Computed values

compound, symmetry, functional, isochoric specific heat at 298 K [J/(g K)]
tetragonal KPb2I5, I4/mcm, r²SCAN+rVV10, 0.182